Calculated properties

Crystal; Symmetry; Case; Theory; Frequency below which heat is carried (50%) [cm-1]; Frequency below which heat is carried (90%) [cm-1]
GdRuO4; C2/c, No. 15; at 600 K; r2SCAN; 65; 358
MnVP2O7; C2; at 300 K; r²SCAN+U; 87; 311